First-principles data

r2SCAN+rVV10//rev-vdW-DF2 run on loss of one Cl atom from adsorbed Al(CH3)2Cl2 to the Al/Sc-terminated Al3Sc(111) surface, leaving Al(CH3)2Cl* and Cl* (remark: this method puts whole depositions too far uphill) finished: reaction energy relative to isolated adsorbed species, without coadsorbate interactions = -0.42 eV
RPBE//rev-vdW-DF2 run on the reaction AlH2(acac)* → AlH2* + acac* on Mo(110), acac: acetylacetonate (remark: this method puts whole depositions too far uphill) finished: reaction energy relative to isolated adsorbed species, without coadsorbate interactions = 0.00 eV
optB88-vdW//rev-vdW-DF2 run on the reaction Ti(C6H6)2* → Ti(cyclo[CCHCHCHCHCH])(C6H6)* + H* on Si-terminated C54-TiSi2(111) precovered with 15.4 Si per nm², 1.82 nm² cell (remark: this method puts whole depositions too far uphill; the surface itself rearranges; the layer rearranges into a lower form than its reference; the layer is metastable) finished: reaction energy relative to isolated adsorbed species, without coadsorbate interactions = -1.56 eV
r2SCAN+rVV10 run on Si(100)-(2×1), with one H on each dimer atom, reaction Si-H* + RuCpEt(CO)2 → Si-Et* + RuH(C5H5)(CO)2 (RuCpEt(CO)2 = dicarbonyl(cyclopentadienyl)(ethyl)ruthenium), 1.18 nm² cell (remark: not checked against measurements) finished: ΔE_rxn (separated reactants → adsorbed products) = -1.19 eV, overall reaction energy, separated reactants to separated products = -0.74 eV, desorption energy of the gaseous by-product = 0.45 eV